Calculated properties

Formula, Space group, System, Functional, Change of the net moment by a vacancy [μB]
Ga₂GeTe₂, "P3m1, trigonal", neutral Va_Te defect, r2SCAN+D4, 0.00
Mo₃K₂O₁₀, "C2/c, monoclinic", neutral Va_O defect, DFT (r2SCAN), 2
LaTaON2, P1, neutral N vacancy, DFT (r2SCAN), 0.00
V6O11, P-1, neutral V vacancy, r2SCAN+U, -5
AlPt₂Ac, "P6₃/mmc, hexagonal", neutral Va_Pt defect, DFT (r2SCAN), 0.00
In₄CuSr, "Cmcm, orthorhombic", neutral Va_In defect, DFT (r2SCAN), 0.00
Ca2NiWO6, P21/c, neutral W vacancy, r2SCAN+U, 0.00
Cu2MgGeTe4, I-42m, neutral Cu vacancy, r2SCAN+rVV10, 0.00